{"compound": "Li2BeCl4", "space_group": "I-42m", "method": "the Bethe-Salpeter equation (on r2SCAN's bands)", "lowest singlet exciton binding energy from the Bethe–Salpeter equation [eV]": 1.222, "first bright exciton energy above S1 [meV]": 0.000, "first bright exciton's total oscillator strength [per nm³]": 6.94, "f_osc (first bright exciton, optimal polarization) [per nm³]": 20.8, "E(S1) − E(T1) [meV]": 380.0}
{"compound": "SrLa2H8", "space_group": "I4/mmm", "method": "the Bethe-Salpeter equation (on r2SCAN's bands)", "lowest singlet exciton binding energy from the Bethe–Salpeter equation [eV]": 0.199, "first bright exciton energy above S1 [meV]": 0.000, "first bright exciton's total oscillator strength [per nm³]": 0.83, "f_osc (first bright exciton, optimal polarization) [per nm³]": 2.5, "E(S1) − E(T1) [meV]": 24.6}
{"compound": "trilithium vanadate", "space_group": "P6_3mc", "system": "gap: HSE06", "method": "the Bethe-Salpeter equation (on r2SCAN's bands)", "lowest singlet exciton binding energy from the Bethe–Salpeter equation [eV]": 2.865, "first bright exciton energy above S1 [meV]": 308, "first bright exciton's total oscillator strength [per nm³]": 0.58, "f_osc (first bright exciton, optimal polarization) [per nm³]": 0.9, "E(S1) − E(T1) [meV]": 381.8}
{"compound": "LuAlWO6", "space_group": "P312", "method": "the Bethe-Salpeter equation (on r2SCAN's bands)", "lowest singlet exciton binding energy from the Bethe–Salpeter equation [eV]": 1.042, "E(S1) − E(T1) [meV]": 464.4}
{"compound": "LiBPO4F", "space_group": "Cc", "system": "gap: HSE06", "method": "the Bethe-Salpeter equation (on r2SCAN's bands)", "lowest singlet exciton binding energy from the Bethe–Salpeter equation [eV]": 1.581, "first bright exciton energy above S1 [meV]": 123, "first bright exciton's total oscillator strength [per nm³]": 0.36, "f_osc (first bright exciton, optimal polarization) [per nm³]": 1.1, "E(S1) − E(T1) [meV]": 346.7}
{"compound": "cristobalite-like boron orthophosphate", "method": "the Bethe-Salpeter equation (on r2SCAN's bands)", "lowest singlet exciton binding energy from the Bethe–Salpeter equation [eV]": 1.356, "first bright exciton energy above S1 [meV]": 627, "first bright exciton's total oscillator strength [per nm³]": 0.13, "f_osc (first bright exciton, optimal polarization) [per nm³]": 0.4, "E(S1) − E(T1) [meV]": 421.2}
{"compound": "AcNbO4", "space_group": "I4_1/a", "system": "gap: HSE06", "method": "the Bethe-Salpeter equation (on r2SCAN's bands)", "lowest singlet exciton binding energy from the Bethe–Salpeter equation [eV]": 1.362, "first bright exciton energy above S1 [meV]": 174, "first bright exciton's total oscillator strength [per nm³]": 0.32, "f_osc (first bright exciton, optimal polarization) [per nm³]": 1.0, "E(S1) − E(T1) [meV]": 178.7}
{"compound": "PbPtF6", "space_group": "R-3", "system": "gap: HSE06", "method": "the Bethe-Salpeter equation (on r2SCAN's bands)", "lowest singlet exciton binding energy from the Bethe–Salpeter equation [eV]": 3.041, "first bright exciton energy above S1 [meV]": 2389, "first bright exciton's total oscillator strength [per nm³]": 0.18, "f_osc (first bright exciton, optimal polarization) [per nm³]": 0.3, "E(S1) − E(T1) [meV]": 510.8}
{"compound": "Sr2(HSO4)2(SO4)", "space_group": "C2/c", "method": "the Bethe-Salpeter equation (on r2SCAN's bands)", "lowest singlet exciton binding energy from the Bethe–Salpeter equation [eV]": 1.250, "first bright exciton energy above S1 [meV]": 605, "energy of the first non-dark singlet exciton relative to the lowest singlet [meV]": 227, "first bright exciton's total oscillator strength [per nm³]": 0.34, "f_osc (first bright exciton, optimal polarization) [per nm³]": 1.0, "E(S1) − E(T1) [meV]": 299.8}
{"compound": "trilithium niobate", "space_group": "P-43m", "method": "the Bethe-Salpeter equation (on r2SCAN's bands)", "lowest singlet exciton binding energy from the Bethe–Salpeter equation [eV]": 2.493, "first bright exciton energy above S1 [meV]": 154, "energy of the first non-dark singlet exciton relative to the lowest singlet [meV]": 154, "first bright exciton's total oscillator strength [per nm³]": 0.28, "f_osc (first bright exciton, optimal polarization) [per nm³]": 0.3, "E(S1) − E(T1) [meV]": 417.0}